DFT results

compound; symmetry; system; theory; remark; result
BaVRuO6; P312; (11-20) surface, 7.7 Å film; HSE12; not the ground state; net magnetic moment μ 0.11 μB/atom
GdLuTi4Ir4; Cmmm, orthorhombic; -; HSE06; -; net magnetic moment μ 0.91 μB/atom
Hf4Pd; I4/mmm, tetragonal; -; r2SCAN; -; electronic density of states near the Fermi level (within about 0.4 eV) 0.936 states/eV per atom
BaTl2S2; R-3m, rhombohedral; cadmium replacing thallium (Cd_{Tl}), substituted fraction x = 1/14; r2SCAN; -; "net magnetic moment of the simulation cell (spin only) 1 Bohr magnetons; largest local magnetic moment (spin contribution) 0.163 Bohr magnetons"
Sc3Pt2Al; C2/m, monoclinic; cadmium replacing aluminum (Cd_{Al}), substituted fraction x = 1/6; SG4; -; electronic density of states near the Fermi level (within about 0.4 eV) 0.629 states/eV per atom
ZrNbN; P4/nmm; (100) surface, 6.6 Å film; r²SCAN+rVV10; -; electronic density of states near the Fermi level (within about 0.2 eV) 0.703 states/eV per atom
Pd; Fm-3m; Re substituting for Pd, 1 in 27; HSE06; -; energy of substitution -0.62 eV
Ta2Ir2Au; P4/mbm, tetragonal; titanium replacing tantalum (Ti_{Ta}), doped with 25% titanium; HSE12s+SOC; -; electronic density of states near the Fermi level (within about 0.4 eV) 0.422 states/eV per atom